DFT results

[DFT-HSE06] cubic double perovskite strontium aluminum tantalate: calculated bandgap energy = 5.22 eV
[DFT-r2SCAN] Tl2Nb3S6 [R32, rhombohedral]: magnetization M = 0.00 Bohr magnetons per atom
[DFT-r2SCAN] Hf15TcO32 [P1, triclinic]: modulus of rigidity (G) = 102 GPa, Young's modulus E = 264 GPa
[r²SCAN+rVV10] Cu2GeSe2S [Imm2, orthorhombic]: ΔEf = -0.31 eV per atom